Simulation summary

trigonal Li2CrO2 (space group P-3m1) | MACE-MPA-0 (machine-learned potential) | volume: 9.6 Å³/atom
Ta3NbO10 (space group Pm), +4.5% biaxial strain in the (100) plane | PBEsol | volume: 14.6 Å³/atom